Calculations on the recoil ejection of MoH from the surface of pristine Mo(110) after an uptake of 3.6 H atoms nm⁻² (single trajectory, E_recoil = 8.011 eV, whole-group kick of MoH (shared ligands counted) outward along the normal, 10 Mo-Mo + 2 H-Mo anchoring bonds, Mo depth 1.07 Å below the highest atom, 0.84 nm² cell at 0 K, departing fragment = kicked atoms + attached ligands − anything broken off) with r²SCAN molecular dynamics yield a magnetic moment within the departing fragment's atomic spheres (at 13.99 fs) of 0.00 μB, a magnetic moment within the departing fragment's atomic spheres (at 27.19 fs) of 2.17 μB, a magnetic moment within the departing fragment's atomic spheres (at 42.59 fs) of 3.08 μB, a magnetic moment within the departing fragment's atomic spheres (at 62.39 fs) of 3.76 μB, a magnetic moment within the departing fragment's atomic spheres (at 82.19 fs) of 4.13 μB and a magnetic moment within the departing fragment's atomic spheres (at 108.59 fs) of 4.33 μB.
Calculations on the recoil ejection of Ga(OH2) from the surface of a-InGaZnO₄ dosed with 12.0 HCl per nm², starting from the bare surface (single-trajectory MD, 20.41 eV recoil of the whole Ga(OH₂) group along the outward surface normal, 4 Ga-O bonds to the surface, Ga 6.90 Å below the highest atom, 1.16 nm² cell, 0 K, departing fragment including ligands taken along by the kicked atoms and excluding any that broke off) with r²SCAN molecular dynamics (remark: may be off, as the trajectory didn't conserve energy well; a learned potential made the glass) yield a magnetic moment within the departing fragment's atomic spheres (at 8 fs) of 0.00 μB, a magnetic moment within the departing fragment's atomic spheres (at 16.69 fs) of 0.00 μB, a magnetic moment within the departing fragment's atomic spheres (at 25.59 fs) of 0.00 μB, a magnetic moment within the departing fragment's atomic spheres (at 36.77 fs) of 0.00 μB, a magnetic moment within the departing fragment's atomic spheres (at 50.63 fs) of 0.12 μB and a magnetic moment within the departing fragment's atomic spheres (at 63.56 fs) of 0.00 μB.
Calculations on the recoil ejection of HfF5 from the surface of rearranged form of fluorinated monoclinic HfO2(-111), with F, then modified (O replaced by 2 F: 1.5 per nm²) (HfF₅ (bridging ligands included) given a 13.84 eV kick normal to and out of the surface, 2 Hf-O, 1 Hf-F and 5 F-Hf bonds to the surface, Hf lying 3.77 Å below the top atom, 1.31 nm² lateral cell, 0 K, one MD run, desorbing fragment = kicked atoms with retained ligands, minus any that broke loose) with r²SCAN molecular dynamics (remark: may be off, as the trajectory didn't conserve energy well) yield a magnetic moment within the departing fragment's atomic spheres (at 16.65 fs) of 0.00 μB, a magnetic moment within the departing fragment's atomic spheres (at 36.7 fs) of 0.00 μB, a magnetic moment within the departing fragment's atomic spheres (at 59.79 fs) of 0.00 μB, a magnetic moment within the departing fragment's atomic spheres (at 86.22 fs) of 0.00 μB, a magnetic moment within the departing fragment's atomic spheres (at 116.65 fs) of 0.00 μB and a magnetic moment within the departing fragment's atomic spheres (at 142.63 fs) of 0.00 μB.